Compound; Space group; Case; Method; Remark; Result
β′-MoO3; -; neutral vacant molybdenum site (VMo), site 4e at 0.46 0.53 0.71, Mo-rich; r2SCAN; -; "defect formation energy without geometry optimisation 17.60 eV; variation of the total magnetic moment 2 μB"
ZnCd5O6; C2/m, no. 12; neutral vacant zinc site (VZn), Zn-rich; r2SCAN; -; "defect formation energy without geometry optimisation 6.46 eV; variation of the total magnetic moment 0.0 μB"
NbHf3O; Pm-3m, no. 221; neutral vacant oxygen site (VO), O-rich; r2SCAN; -; "defect formation energy without geometry optimisation 6.10 eV; variation of the total magnetic moment 0.0 μB"
beta-Al2Ca3N4; -; neutral vacant calcium site (VCa), site 4e at 0 0.1 0.25, Ca-rich; r2SCAN; -; defect formation energy without geometry optimisation 6.66 eV
C6H8CoO4; C2/c, no. 15; neutral vacant carbon site (VC), site 8f at 0.14 0.36 0.06, C-rich; r²SCAN+rVV10; -; "defect formation energy without geometry optimisation 9.21 eV; variation of the total magnetic moment 0.0 μB"
InPd2Y; Fm-3m, no. 225; neutral vacant indium site (VIn), In-rich; r2SCAN; ends as Pd on In's site beside a vacancy of Pd; "defect formation energy without geometry optimisation 2.84 eV; variation of the total magnetic moment 0.0 μB"
Zn23Y6; Fm-3m, no. 225; neutral vacant zinc site (VZn), site 32f at 0.12 0.12 0.12, Zn-rich; r2SCAN; -; defect formation energy without geometry optimisation 0.87 eV
Mg23Ce6As; Fm-3m, no. 225; neutral vacant magnesium site (VMg), site 4a at 0 0 0, Mg-rich; r2SCAN; -; "defect formation energy without geometry optimisation 1.17 eV; variation of the total magnetic moment -0.2 μB"
Pd2LaSi2; I4/mmm, no. 139; neutral vacant silicon site (VSi), Si-rich; r2SCAN; -; "defect formation energy without geometry optimisation 2.40 eV; variation of the total magnetic moment 0.0 μB"
AlV2C MAX phase; P63/mmc, no. 194; neutral vacant vanadium site (Va_V), V-rich; r2SCAN; -; "defect formation energy without geometry optimisation 3.95 eV; variation of the total magnetic moment 0.0 μB"
ordered CuIn0.5Al0.5Te2; I-42m, no. 121; neutral vacant tellurium site (VTe), Te-rich; r²SCAN+rVV10; -; "defect formation energy without geometry optimisation 3.86 eV; variation of the total magnetic moment 0.0 μB"
Al3Fe2Si; Fd-3m, no. 227; neutral vacant iron site (VFe), Fe-rich; r2SCAN; -; "defect formation energy without geometry optimisation 1.20 eV; variation of the total magnetic moment 2.7 μB"
Ta2Te3; C2/m, no. 12; neutral vacant tantalum site (VTa), site 4i at 0.27 0 0.61, Ta-rich; r²SCAN+rVV10; -; "defect formation energy without geometry optimisation 2.55 eV; variation of the total magnetic moment 0.0 μB"
orthorhombic SiAs2; Pbam; neutral As vacancy, site 4h at 0.1 0.61 0.5, As-rich; r²SCAN+rVV10; -; defect formation energy without geometry optimisation 3.02 eV
LaRbO2; R-3m, no. 166; neutral vacant rubidium site (VRb), Rb-rich; r2SCAN; -; "defect formation energy without geometry optimisation 3.68 eV; variation of the total magnetic moment 0.9 μB"
Fe3N; C2221, no. 20; neutral vacant iron site (VFe), site 4a at 0.16 0 0, Fe-rich; r2SCAN; -; "defect formation energy without geometry optimisation 1.01 eV; variation of the total magnetic moment 2.9 μB"